{"formula": "the reaction CCOH* → CCO* + H* on Ru(10-11)", "xc": "RPBE//rev-vdW-DF2", "activation barrier from the adsorbed reactant [eV]": 1.15}
{"formula": "loss of one H atom from adsorbed BH3 to the Mo(110) surface, leaving BH2* and H*, at a (CH3)3CN precoverage of 2.9 per nm²", "case": "1.75 nm² of surface per periodic cell", "xc": "r2SCAN+rVV10//rev-vdW-DF2", "remark": "the same calculation in rev-vdW-DF2 missed its lab check on clean surfaces' barriers; the barrier may be too high, as the path starts above the reactants' lowest state", "activation barrier from the adsorbed reactant [eV]": 0.45, "reverse activation barrier from the separately adsorbed products [eV]": 0.79}